Calculated properties

Zn2SSe (P3m1), +1% biaxial strain in the (0001) plane, other dimensions held | DD-RSH-CAM | theoretical smallest direct gap: 3.079 eV